Simulation summary

## P (space group P-3m1)
r²SCAN+rVV10 results
mean Bader charge (P): 0.00 e

## Al2Pd7Sr3 (space group No. 166)
DFT (r2SCAN) results
mean Bader charge (Sr): 1.34 e
mean Bader charge (Pd): -1.08 e
mean Bader charge (Al): 1.75 e

## BNi4Y (space group No. 191)
DFT (r2SCAN) results
mean Bader charge (Y): 1.70 e
mean Bader charge (Ni): -0.34 e
mean Bader charge (B): -0.34 e

## Y2Ni3Al9 (space group C2/c)
DFT (r2SCAN) results
mean Bader charge (Y): 1.40 e
mean Bader charge (Ni): -3.00 e
mean Bader charge (Al): 0.69 e

## CsF6InMg (space group No. 74)
DFT (r2SCAN) results
mean Bader charge (Cs): 0.95 e
mean Bader charge (Mg): 1.80 e
mean Bader charge (In): 2.20 e
mean Bader charge (F): -0.82 e

## MgCdS2 (space group Cm)
DFT (r2SCAN) results
mean Bader charge (Mg): 1.68 e
mean Bader charge (Cd): 0.93 e
mean Bader charge (S): -1.31 e

## EuNa10Sn12 (space group No. 217)
DFT (r2SCAN) results
mean Bader charge (Na): 0.81 e
mean Bader charge (Eu): 1.21 e
mean Bader charge (Sn): -0.78 e

## AgAu4Mg2Zn (space group No. 123)
DFT (r2SCAN) results
mean Bader charge (Mg): 1.64 e
mean Bader charge (Ag): 0.01 e
mean Bader charge (Au): -0.95 e
mean Bader charge (Zn): 0.52 e

## Au5IrZn6 (space group No. 12)
DFT (r2SCAN) results
mean Bader charge (Ir): -0.81 e
mean Bader charge (Au): -0.56 e
mean Bader charge (Zn): 0.60 e

## HRh3Sn (space group No. 221)
DFT (r2SCAN) results
mean Bader charge (Rh): -0.26 e
mean Bader charge (Sn): 0.90 e
mean Bader charge (H): -0.12 e

## K3Na2O6Tc (space group No. 12)
DFT (r2SCAN) results
mean Bader charge (K): 0.82 e
mean Bader charge (Na): 0.88 e
mean Bader charge (Tc): 2.72 e
mean Bader charge (O): -1.16 e

## GeMn2Rh2SiTi2 (space group No. 115)
DFT (r2SCAN) results
mean Bader charge (Ti): 1.38 e
mean Bader charge (Mn): -0.11 e
mean Bader charge (Rh): -1.19 e
mean Bader charge (Ge): -0.19 e
mean Bader charge (Si): 0.02 e

## Ag2Ca3Sr2 (space group No. 12)
DFT (r2SCAN) results
mean Bader charge (Sr): 1.11 e
mean Bader charge (Ca): 0.82 e
mean Bader charge (Ag): -2.34 e

## CsNpO8P2 (space group No. 147)
r²SCAN+U results
mean Bader charge (Cs): 0.93 e
mean Bader charge (Np): 2.90 e
mean Bader charge (P): 3.86 e
mean Bader charge (O): -1.44 e

## C15Cr5Sc12 (space group No. 189)
DFT (r2SCAN) results
mean Bader charge (Sc): 1.71 e
mean Bader charge (Cr): 0.58 e
mean Bader charge (C): -1.56 e

## AlNbZn (space group No. 38)
DFT (r2SCAN) results
mean Bader charge (Nb): 0.49 e
mean Bader charge (Zn): -0.93 e
mean Bader charge (Al): 0.51 e